Computed values

Calculations on a neutral vacant C site in tetragonal Ti5CN4 in I4/mmm, tetragonal (50-atom cell, from the pure elements) with DFT-r2SCAN yield a defect formation energy of 1.19 eV. Calculations on a neutral Sr-on-Pt antisite in cubic PtCa3Sr in Pm-3m, cubic (40-atom cell, from the pure elements) with vdW-DF-cx (remark: doubtful: it includes the strain energy of another functional's geometry) yield a defect formation energy of 4.26 eV. With DFT-HSE06, we obtain for a neutral vacant Ba site (20-fold site) in rhombohedral Cu2Pt7Ba3 in R-3m, rhombohedral (36-atom cell, from the pure elements) (remark: doubtful: it includes the strain energy of another functional's geometry) a defect formation energy of 3.74 eV. With DFT-HSE06, we obtain for a neutral Y vacancy in Y3AgIn5 in P31m (27-atom cell, from the pure elements) (remark: doubtful: it includes the strain energy of another functional's geometry) a defect formation energy of 2.49 eV. Calculations on a neutral As-on-In antisite (site 5 of 7) in rhombohedral GaIn7As5Sb3 in R3m, rhombohedral (48-atom cell, from the pure elements) with SevenNet-l3i5 (machine-learned potential) yield a defect formation energy of 1.14 eV. Calculations on a neutral vacant Ca site (next to 3 Ca, 1 La and 12 Ni) in rhombohedral Ni8LaCa3 in R3m, rhombohedral (36-atom cell, from the pure elements) with DFT-HSE06 (remark: doubtful: it includes the strain energy of another functional's geometry) yield a defect formation energy of 0.21 eV. With DFT-r2SCAN, we obtain for a neutral vacant Al site (site 2 of 3) in trigonal Al3AgNi2 in P3m1, trigonal (24-atom cell, from the pure elements) a defect formation energy of 1.88 eV. With DFT-r2SCAN, we obtain for a neutral vacant Ga site (site 4 of 4) in rhombohedral Ga3As2Sb in R3, rhombohedral (24-atom cell, from the pure elements) a defect formation energy of 3.11 eV.